DFT results

CoBi2SnO6 [R3], neutral Bi vacancy (site 2 of 2), 30-atom cell
functional: GGA-PBEsol
net magnetic moment of the simulation cell (spin only): 8 Bohr magnetons
largest single-site spin moment (m_max): 2.821 Bohr magnetons